DFT results

* Si(OEt)4 adsorbed on bare α-quartz SiO2(0001), closed by siloxane bridges, coverage 0.70 per nm², intact: r2SCAN+rVV10 deformation energy of the surface 0.02 eV, deformation energy of the adsorbate 0.03 eV, interaction energy of the deformed adsorbate and surface -0.79 eV, nonlocal dispersion term of the adsorption energy -0.52 eV